With r²SCAN+D3(BJ), we obtain for monoclinic Ni₂CuTeS₅ (space group Cm) a formation energy from the elements of -0.25 eV atom⁻¹.